Computed values

According to hybrid DFT (HSE06), Ca2VN3 (space group C2/c) (carriers: holes) has a hole effective mass along the lightest direction (HSE06, no SOC) of 0.76 m₀, a maximum directional hole effective mass (HSE06, without spin–orbit coupling) of 2.89 m₀, an assured hole DOS mass m_dh calculated with the HSE06 hybrid functional neglecting spin–orbit coupling of 2.07 m₀, a valence band complexity factor N_v*K* from HSE06 without spin-orbit coupling of 2.2, an assured HSE06 complexity factor for holes without spin-orbit coupling of 2.0 and a minimum vertical VB1–VB2 splitting near the valence band edge (HSE06, no SOC) of 0.05 eV.